Formula & Symmetry & System & Theory & Remark & ¹¹B Fermi contact term A$_{iso}$ [MHz] & Dipolar hyperfine coupling T of ¹¹B (A∥ = a$_{iso}$ + 2T) [MHz] & C$_Q$(¹¹B) [MHz] & Spin density integrated over the atom's Voronoi cell [electrons] \\
\hline
BN & F-43m & O–H defect pair ($\mathrm{O_{N}}$–$\mathrm{H_{i}}$), charge +1, spin 1/2, about C3v symmetry, nucleus: B with 4 N at 1.55 to 1.59 Å, 2.68 Å from the atom with the most spin, mean of 6 alike & DD-PBE0 on HSE06 geometries & this charge is never the stable one & 2.56 & 1.07 & -0.28 & 0.003 \\